With r2SCAN+rVV10, we obtain for the reaction tBuCOOH → O2CtBu* + H* (by O-H scission, with the H going to the surface's N; tBuCOOH = pivalic acid) on clean TiN(100) (1.16 nm² cell) a length of the new H-N bond in the product of 1.02 Å.